Compound	Space group	Theory	Shear modulus [GPa]	Young's modulus [GPa]	Poisson ratio	Density [g/cm³]	Hydrostatic bulk modulus [GPa]	Universal anisotropy index
Ca₂Pt₄SnGe₃	No. 115	r2SCAN	22.6	63.5	0.41	10.2	110	2.1
In₄GaSn₂	No. 166	r2SCAN	9.5	26.5	0.40	6.66	43.6	4.1
Ni₃Ga₇	No. 229	r2SCAN	63.3	161	0.27	7.54	118	0.30
CsZrPS₅	No. 2	r²SCAN+rVV10	7.3	18.6	0.27	3.13	9.8	4.8